{"formula": "hydrogen interstitial (H_i) in amorphous InGaZnO4", "case": "mean across sites", "xc": "HSE", "remark": "a learned potential made the glass; not checked against measurements; some of its traps are shallow in r2SCAN, and may ionise in a larger cell", "energy as a hydroxyl beside two trapped electrons less that as a hydride (charge -1) [eV]": -0.35}